Calculated properties

Formula  Symmetry  System  Method  Average effective mass of holes with the HSE06 hybrid functional [m₀]
WMoSe4  R3m  carriers: holes  HSE06 with spin-orbit coupling where it matters, averaged at 300 K  0.81